Computed values

At the DFT (LDA) level, the (100) surface of Ti3GaN in P4/mbm (11.3 Å film) shows a computed VBM–CBM gap of 0.00 eV.
According to DFT-HSE06, a (100) film of Mn2Pt5Zn (about 8 Å thick ({110} on the underlying cubic axes), with Fe for the outermost Mn) has a computed VBM–CBM gap of 0.00 eV.
At the PBEsol+D3(BJ) level, Al3Cu2Sr in P6/mmm shows a computed VBM–CBM gap of 0.00 eV.
At the HISS+SOC level, CoIrTa in P63/mmc shows a computed VBM–CBM gap of 0.00 eV.
At the DFT-HSE06 level, a TiBa2Se4(100) slab in I4/mmm (4.9 Å film) shows a computed VBM–CBM gap of 1.73 eV.
At the TASK level, the (110) surface of Rh2CuAl in Fm-3m (10.4 Å film) shows a computed VBM–CBM gap of 0.00 eV.
According to DFT (LDA), PbSn2HgTe4 in Pmmm has a computed VBM–CBM gap of 0.00 eV.
According to DFT-HSE06, an AlPd6La2(0001) slab in R-3m (11.6 Å film) has a computed VBM–CBM gap of 0.00 eV.
At the HISS level, an AuNiPd2(10-10) slab in R-3m (5.6 Å film) shows a computed VBM–CBM gap of 0.00 eV.
At the HSEsol level, the (11-20) surface of LuBiO2 in R-3m (6.8 Å film) shows a computed VBM–CBM gap of 0.34 eV.
According to DFT-PBEsol, PdNi2Pt3Ca3Ge6 in F222 has a computed VBM–CBM gap of 0.00 eV.
At the DFT-HSE06 level, an ordered In0.2Ga0.2Al0.6Sb(010) slab in Cm (6.6 Å film) shows a computed VBM–CBM gap of 0.63 eV.
At the DFT-HSE06 level, a Cr2SbTe6(11-20) slab in P-31m (14.0 Å film) (remark: not the ground state) shows a computed VBM–CBM gap of 0.00 eV.
According to DFT-PBEsol, a Ni2La2Ca(100) slab in Cmmm (4.1 Å film) has a computed VBM–CBM gap of 0.00 eV.
At the GW (G₀W₀@r²SCAN) level, an ordered Ga0.4Al0.6P(100) slab in C2 (4.3 Å film) shows a computed VBM–CBM gap of 2.51 eV.
According to DFT-r2SCAN, an AlLa6Te2(10-10) slab in P-62m (7.5 Å film) has a computed VBM–CBM gap of 0.00 eV.
At the DFT-PBEsol level, a CaSrSi(110) slab in F-43m (7.8 Å film) shows a computed VBM–CBM gap of 0.00 eV.
According to DFT-HSE06, BaFe2H6 in P6/mmm has a computed VBM–CBM gap of 0.00 eV.
At the DFT-HSE06 level, the (110) surface of HfRu2Ge in Fm-3m (8.8 Å film) shows a computed VBM–CBM gap of 0.00 eV.
According to r²SCAN0, ordered Sr0.25Ca0.75Se in Imma has a computed VBM–CBM gap of 4.02 eV.
At the HSE03 level, Hf4C2SiGe in P-6m2 shows a computed VBM–CBM gap of 0.00 eV.
At the DFT-HSE06 level, HfZrGa2 in I41md shows a computed VBM–CBM gap of 0.00 eV.
In the lab, Co2Si (Pnma) shows a band gap of 0 eV (metallic, no gap). According to DFT-HSE06, alpha-Co2Si has a computed VBM–CBM gap of 0.00 eV.
At the HSEsol level, a Pd2Cr2C(10-11) slab in R-3m (7.2 Å film) shows a computed VBM–CBM gap of 0.00 eV.
At the DFT-HSE06 level, a WNb(001) slab in P4/nmm (19.4 Å film) shows a computed VBM–CBM gap of 0.00 eV.
At the DFT-PBEsol level, W2Si in P-31m shows a computed VBM–CBM gap of 0.00 eV.
At the GW (G₀W₀@HSE06) level, Na2CaMgBr6 in R3 shows a computed VBM–CBM gap of 6.98 eV.
According to DFT-HSE06, a Sr6SiSn2(10-10) slab in P-62m (22.4 Å film) has a computed VBM–CBM gap of 0.00 eV.
At the DFT-PBEsol level, a thin film exposing the (001) face of Sn6Ir4Zr (about 10 Å thick (on the ordered crystal's own axes), with Ge for the outermost Sn) shows a computed VBM–CBM gap of 0.00 eV.
At the DFT-HSE06 level, a NiPt2Co(110) slab in Pmm2 (4.3 Å film) shows a computed VBM–CBM gap of 0.00 eV.
At the DFT-HSE06 level, a WSrO4(010) slab in Cmc21 (14.5 Å film) shows a computed VBM–CBM gap of 3.79 eV.
At the DFT (LDA) level, a Cd2OTe(110) slab in I-42d (4.1 Å film) shows a computed VBM–CBM gap of 1.75 eV.